Calculations on phosphorus at the nitrogen position in h-BN [No. 194] with r2SCAN+rVV10 with HSE06 band edges (remark: a charge may not be stable; may be too deep; the host's gap may be too narrow) yield a trap level Et − Ev (2-/-) of 5.49 eV and a trap depth Ec − Et (2-/-) of 0.02 eV. Calculations on silver at an interstitial site in 4H-SiC [No. 186] (spin-polarized, total moment 0 μB at charge state +1 and 1 μB at charge state 0) with DD-r2SCAN (remark: one charge is never the lowest (negative U)) yield a trap level Et − Ev (0/+) of 2.52 eV and a trap depth Ec − Et (0/+) of 0.99 eV. With r2SCAN with HSE06 band edges, we obtain for cerium at the silicon position in zinc blende GeSi (remark: less sure for a partly filled d or f shell; not converged with the cell's size; not checked against measurements) a trap level Et − Ev (-/+) of 0.55 eV and a trap depth Ec − Et (-/+) of 0.54 eV. Calculations on ruthenium at an interstitial site in tetragonal ZrO2 with G0W0 from r2SCAN + r2SCAN relaxation energies (remark: a lower state may be missing; less sure for a partly filled d or f shell; an unsure finite-size correction; the host's gap may be too narrow; not converged with the cell's size; not checked against measurements) yield a trap level Et − Ev (3+/4+) of 1.79 eV. Calculations on hydrogen at the oxygen position in tetragonal perovskite TiPbO3 (site 1b, first coordination shell 1 × Ti, average site–Ti distance 1.76 Å) with DFT-HSE06 (remark: the host's gap is unsure; this method missed its lab check) yield a trap level Et − Ev (0/+) of 2.33 eV and a trap depth Ec − Et (0/+) of 0.82 eV. Calculations on substitutional tantalum on the molybdenum sublattice of an unsupported 2H-MoS2 monolayer at 4% tensile biaxial strain with rev-vdW-DF2 (remark: such values missed their lab check) yield a trap level Et − Ev (-/0) of 0.44 eV, a trap depth Ec − Et (-/0) of 0.47 eV and a Fermi-level position of the 0/-1 charge-state transition, with the vacuum level as zero of -5.50 eV. With rev-vdW-DF2, we obtain for an adatom of Au on free-standing monolayer WS2 (2H) under 4% biaxial tension (remark: such values missed their lab check) a trap level Et − Ev (0/+) of 0.08 eV, a trap depth Ec − Et (0/+) of 0.92 eV and a Fermi-level position of the +1/0 charge-state transition, with the vacuum level as zero of -5.65 eV. With DFT-r2SCAN, we obtain for interstitial fluorine in calcium fluoride CaF2 [No. 225] (lowest-energy configuration for each charge state) (remark: not checked against measurements) a trap level Et − Ev (-/0) of 1.02 eV, a dε(0/-1)/dP, referenced to the VBM of 13 meV/GPa and a shift per unit pressure of the (0/-1) trap depth measured from the conduction band edge, EC − ET of 54 meV/GPa. With DFT-r2SCAN, we obtain for the N_O defect in a-In-Ga-Zn-O with a cation ratio of In:Ga:Zn = 1:1:2 (O site with Ga–O = 1.90 Å, Zn–O = 2.08, 2.25 Å and In–O = 2.09 Å before defect formation) (remark: a learned potential made the glass; not checked against measurements, and a related check on crystals missed; one site in one model) a trap level Et − Ev (-/+) of 0.04 eV. Calculations on a vacancy–oxygen defect pair (V_{Si}–O_{i}) in Si-I (lowest-energy configuration for each charge state) with DFT-r2SCAN (remark: one charge would lose its carrier to a band) yield a trap level Et − Ev (0/+) of -0.13 eV, a dε(+1/0)/dP, referenced to the VBM of -53 meV/GPa and a shift per unit pressure of the (+1/0) trap depth measured from the conduction band edge, EC − ET of 35 meV/GPa. Calculations on interstitial Cu in amorphous WO3 (mean over the most stable site of each cell) with DFT-r2SCAN (remark: not checked against measurements; a learned potential made the glass) yield a trap level Et − Ev (+/2+) of 1.87 eV. With DD-r2SCAN, we obtain for gallium at the aluminum position in alpha-Al2O3 (spin-polarized, total moment 0 μB at charge state 0 and 1 μB at charge state -1) (remark: one charge is never the lowest (negative U)) a trap level Et − Ev (-/0) of 9.09 eV and a trap depth Ec − Et (-/0) of 1.06 eV. With DD-RSH-CAM, we obtain for molybdenum at the tin position in cassiterite (SnO2) (remark: less sure for a partly filled d or f shell; the host's gap may be too wide) a trap level Et − Ev (+/2+) of 1.81 eV, a trap depth Ec − Et (+/2+) of 2.33 eV, a trap level Et − Ev (0/+) of 3.31 eV and a trap depth Ec − Et (0/+) of 0.83 eV. Calculations on F on O's site next to interstitial F in InGaZnO4 [P2/m] (with its cations ordered, in its lowest form at each charge) with DFT-HSE06 (remark: not checked against measurements) yield a trap level Et − Ev (+/2+) of 0.15 eV, a dε(+2/+1)/dP, referenced to the VBM of -22 meV/GPa and a shift per unit pressure of the (+2/+1) trap depth measured from the conduction band edge, EC − ET of 45 meV/GPa. With dielectric-dependent range-separated hybrid r2SCAN, we obtain for aluminum ad-atom on a single freestanding sheet of 2H-phase MoTe2 (remark: the defect holds the carrier little better than the perfect sheet does; such values missed their lab check) a trap level Et − Ev (-/0) of 1.72 eV, a trap depth Ec − Et (-/0) of 0.18 eV and a Fermi-level position of the 0/-1 charge-state transition, with the vacuum level as zero of -3.68 eV. With dielectric-dependent range-separated hybrid r2SCAN, we obtain for nitrogen ad-atom on a single freestanding sheet of 2H-phase MoSe2 (remark: the same atoms are lower as another defect; such values missed their lab check) a trap level Et − Ev (0/+) of 0.40 eV, a trap depth Ec − Et (0/+) of 2.04 eV, a Fermi-level position of the +1/0 charge-state transition, with the vacuum level as zero of -5.59 eV, a trap level Et − Ev (-/0) of 1.72 eV, a trap depth Ec − Et (-/0) of 0.72 eV and a Fermi-level position of the 0/-1 charge-state transition, with the vacuum level as zero of -4.27 eV.